First-principles data

formula	symmetry	functional	result
Rh2Au2CS	P4mm	rev-vdW-DF2	ΔE_f 0.66 eV/atom
orthorhombic Sn2SSe	Imma, No. 74	PET-OMat-S (machine-learned potential)	relative energy E_rel (reference: R-3m ordering) 4.844 meV per atom